DFT results

the Bethe-Salpeter equation (on r2SCAN's bands, from HSE06's gap) gives sulvanite-type TaCu3S4 (gap: HSE06) an optical gap (first bright exciton, based on the HSE06 fundamental gap) of 3.13 eV.